DFT results

compound & symmetry & functional & electronic density of states at the Fermi level N(E_F) [per eV per atom] \\
\hline
orthorhombic La3PtN & No. 62 & r²SCAN & 0.84 \\
rhombohedral K3Np3SnS8 & No. 166 & r2SCAN+rVV10 & 0.32 \\
Rh2InGa & P4/mmm & r²SCAN & 0.33 \\
orthorhombic La3Ga2Al3 & No. 63 & r²SCAN & 0.60 \\
tetragonal Sr8La & No. 139 & r²SCAN & 0.92 \\
monoclinic Y2PtGa & No. 11 & r²SCAN & 0.70 \\
trigonal Ba3EuNb2O9 & No. 164 & r²SCAN & 0.28 \\
Sc2Hf5Zr4 & C2/m & r²SCAN & 1.48 \\
orthorhombic Hf3TiRu4 & No. 47 & r²SCAN & 0.20 \\
orthorhombic CsPtNpS3 & No. 63 & r2SCAN+rVV10 & 0.31 \\
orthorhombic Cs2Pu2Cl7 & No. 65 & r2SCAN+U & 0.76 \\
hexagonal YPdPtAl & No. 187 & r²SCAN & 0.51 \\
orthorhombic ZrCuAg2 & No. 25 & r²SCAN & 0.46 \\
Cu4AuGa2 & Immm & r²SCAN & 0.31 \\
triclinic Nb18P3O50 & No. 1 & r²SCAN & 0.13 \\
La3Ni2In4 & C2/m & r²SCAN & 0.43 \\